Simulation summary

- cubic Ca3PCl3: PBEsol mass per unit volume 2.407 g/cm³, average nearest-neighbor distance 2.811 Å, unit cell dimension a 5.622 Å, P-site bond length averaged over the 6 nearest neighbours 2.811 Å [experiment: a = 5.683 Å (Mg3NF3 type, powder, X-ray diffraction)]
- Mn-Pb compound MnPb (P213): PBE (remark: not the ground state) mass per unit volume 10.06 g/cm³, average nearest-neighbor distance 2.920 Å, unit cell dimension a 5.573 Å, Pb-site bond length averaged over the 13 nearest neighbours 3.202 Å
- InAl3P2As2 (P3m1): PBEsol mass per unit volume 3.704 g/cm³, average nearest-neighbor distance 2.437 Å, unit cell dimension a 3.999 Å, unit-cell parameter c 13.19 Å, In-site bond length averaged over the 4 nearest neighbours 2.547 Å
- CaGe2SiS5 (Cm): PBE mass per unit volume 3.172 g/cm³, average nearest-neighbor distance 2.387 Å, unit cell dimension a 11.96 Å, lattice parameter b 5.386 Å, unit-cell parameter c 8.488 Å, conventional-cell β 134.3 °